Calculated properties

Q: What does r2SCAN+rVV10//rev-vdW-DF2 give for (CH<sub>3</sub>)<sub>3</sub>CNH<sub>2</sub>* → CH<sub>3</sub>C(CH<sub>2</sub>)(CH<sub>3</sub>)NH<sub>2</sub>* + H* on Ru(0001) precovered with 0.6 cymene nm⁻² (1.59 nm² cell, cymene: p-cymene) (remark: the same calculation in rev-vdW-DF2 missed its lab check on clean surfaces' barriers)?
A: The activation barrier relative to the adsorbed reactant is 0.67 eV.

Q: What does RPBE//rev-vdW-DF2 give for the dissociation of adsorbed Mo(N(CH<sub>3</sub>)<sub>2</sub>)4 into adsorbed Mo(N(CH<sub>3</sub>)<sub>2</sub>)3 and adsorbed N(CH<sub>3</sub>)<sub>2</sub> on Mo(321) carrying 5.4 Si atoms per nm² (cell cross-section 1.67 nm^2) (remark: the barrier may be too high, as the path starts above the reactants' lowest state; only an estimate, as no saddle converged; the reactant is unbound in this method, so this means little)?
A: The activation barrier relative to the adsorbed reactant is 0.93 eV.